C9H8O4S (P-1) was studied in r2SCAN+rVV10, where its electron density of states mass equals 5.8 m_e, its effective density of conduction states at 300 K equals 3.5e+20 per cm³, its distance to the next conduction band equals 0.07 eV, its hole mass equals 2.7 m_e, its hole density of states mass equals 4.0 m_e and its effective density of valence states at 300 K equals 2e+20 per cm³.
Within r2SCAN+rVV10, tetragonal Cs<sub>2</sub>SeBr<sub>2</sub>Cl<sub>4</sub> (I4/mmm) is found to have an electron density of states mass of 1.4 m_e, an effective density of conduction states at 300 K of 4.1e+19 per cm³, a distance to the next conduction band of 0.94 eV, a hole mass of 1.7 m_e, a hole density of states mass of 2.1 m_e and an effective density of valence states at 300 K of 7.8e+19 per cm³.
orthorhombic CdRbCl<sub>3</sub> (Pnma) was studied in r2SCAN+rVV10, where its electron density of states mass equals 0.44 m_e, its effective density of conduction states at 300 K equals 7.4e+18 per cm³, its distance to the next conduction band equals 0.48 eV, its hole mass equals 4.2 m_e, its hole density of states mass equals 11 m_e and its effective density of valence states at 300 K equals 8.8e+20 per cm³.
beryl (Al<sub>2</sub>Be<sub>3</sub>Si<sub>6</sub>O<sub>18</sub>) was studied in r2SCAN, where its electron density of states mass equals 0.54 m_e, its effective density of conduction states at 300 K equals 9.9e+18 per cm³, its distance to the next conduction band equals 1.62 eV, its hole mass equals 2.5 m_e, its hole density of states mass equals 4.0 m_e and its effective density of valence states at 300 K equals 2e+20 per cm³.